Computed values

Task: estimate the r2SCAN+rVV10 result for γ-polytype InSe (R3m) where Br occupies 3.12% of the Se sites, dopant density 5.3 × 10²⁰ cm⁻³ (bulk layered crystal, periodic array of neutral dopants, site beside 3 In (in its layer's upper half, along z), at the undoped r2SCAN+rVV10 lattice, site symmetry 3m) (remark: not checked against measurements; another form is close in energy, and other methods may prefer it).
Answer: avg. NN bond length at the Br atom 2.826 Å, Br off-center displacement 0.10 Å and mean NN distance d$_{NN}$ of the replaced atom (undoped host) 2.645 Å